Calculated properties

With transition-state theory on ωB97M-V//PBE0-D3(BJ), we obtain for the gas-phase reaction Si(OtBu)4 + H2O → Si(OH)(OtBu)3 + tBuOH (remark: not checked against measurements; the barrier from the reactants' complex may be much higher) a log10 of the rate per molecule in s⁻¹ under 100 Pa of the co-reactant (200 °C) of -12.1, a log10 of the rate per molecule in s⁻¹ under 100 Pa of the co-reactant (300 °C) of -9.6 and a log10 of the rate per molecule in s⁻¹ under 100 Pa of the co-reactant (400 °C) of -7.8.

Calculations on an O atom (neighbours In at 2.06 Å (which has 3 O), In at 2.08 Å (5 O), In at 2.11 Å (5 O); 4.18 Å from the defect) at an O vacancy holding one H (charge 0; as H on metal; the missing O was bonded to 2 In and 1 Ga; nearest metals Ga at 1.9 Å, In at 2.2 Å, In at 2.3 Å, In at 3.4 Å and In at 3.5 Å) in In-Ga-O in the amorphous phase (In:Ga at. ratio 2:1) with LAK on r2SCAN geometries (remark: not checked against measurements; a learned potential made the glass; this form is never the stable one in HSE06) yield an isotropic ¹⁷O hyperfine coupling of -61.1 MHz, a principal ¹⁷O hyperfine value (smallest in size) of -45.3 MHz, a principal ¹⁷O hyperfine value (middle in size) of -45.7 MHz and a principal ¹⁷O hyperfine value (largest in size) of -92.4 MHz.